Computed values

| Crystal | Case | Method | Remark | Result |
|---|---|---|---|---|
| hydroxylated monoclinic ZrO2(-111) surface (4.5 bridging OH/nm²) | Zr atom (in C6H18N3Zr; bonded to 3 N, and to 2 O of the surface) of the adsorbed product of the step O-H* + Zr(NMe2)4 → O-Zr(NMe2)3* + HNMe2, surface concentration Γ = 0.75 nm⁻² | r2SCAN+rVV10 | the product may have lower forms | shortest bond length Zr-N 2.09 Å; longest bond length Zr-N 2.21 Å; shortest bond length Zr-O (to the surface) 1.91 Å; longest bond length Zr-O (to the surface) 2.20 Å; height above the adsorbate-free surface's top heavy atom 1.2 Å |
| amorphous InGaZnO4 with a surface OH density of 6.9 nm⁻² | Zr atom (in C11H24N3Zr; bonded to 3 N and 5 C, and to O of the surface) of reacted ZrCp(NMe2)3 (turned into C11H24N3Zr (with H from the slab, on Ga and O)), surface concentration Γ = 0.86 nm⁻² | r2SCAN+rVV10 | one small patch, and a learned potential made the glass; the surface is metastable, as it has a lower form; other products may be lower | shortest bond length Zr-N 2.09 Å; longest bond length Zr-N 2.33 Å; shortest bond length Zr-C 2.50 Å; longest bond length Zr-C 2.52 Å; bond length Zr-O (to the surface) 2.12 Å; height above the adsorbate-free surface's top heavy atom 1.5 Å |
| bare CoSi2(111), ending in a Si-Co-Si trilayer | Zr atom (bonded to 3 N and 5 C) of intact adsorbed ZrCp(NMe2)3, coverage 0.91 per nm² | r2SCAN+rVV10 | - | shortest bond length Zr-N 2.36 Å; longest bond length Zr-N 2.38 Å; shortest bond length Zr-C 2.65 Å; longest bond length Zr-C 2.76 Å; height above the adsorbate-free surface's top heavy atom 2.2 Å |
| α-quartz SiO2(0001) with 9.7 geminal silanols per nm² | Zr atom (in C12H33N4Zr; bonded to 4 N, and to O of the surface) of reacted Zr(NEtMe)4 (turned into C12H33N4Zr (with H from the slab, on O)), coverage 0.70 per nm² | r2SCAN+rVV10 | other products may be lower | shortest bond length Zr-N 2.03 Å; longest bond length Zr-N 2.41 Å; bond length Zr-O (to the surface) 2.26 Å; height above the adsorbate-free surface's top heavy atom 2.6 Å |